First-principles data

cubic dipotassium hexaiodoplatinate / r²SCAN / effective mass of electrons 0.34 m₀
Sn3ZnO4 in #12 / rev-vdW-DF2 / effective mass of electrons 0.59 m₀
carborundum in #156 / PBE+D3 / effective mass of electrons 0.36 m₀; vs experiment: SiC (alpha, wurtzite, P63mc): electron mass 0.6 m_e (300 K)
Ba2TiSiO6 in #225 / r2SCAN+D3(BJ) (remark: doubtful) / effective mass of electrons 1.33 m₀
Hf2SiN4 in I-42d, on the lattice of Ge2SiN4 / GGA-PBEsol / effective mass of electrons 0.35 m₀
WMoO6 in #85, (001) plane strained biaxially by +0.5% / TPSS / effective mass of electrons 0.23 m₀
tungstia in #221, biaxially strained by +1% in the (001) plane, cell otherwise fixed / r²SCAN (remark: doubtful) / effective mass of electrons 0.27 m₀; vs experiment: unstrained WO3 (P21/c): electron mass 0.9 m_e (298 K, approximate value)
LaBiAl2O6 in #155 / GGA-PBEsol / effective mass of electrons 0.32 m₀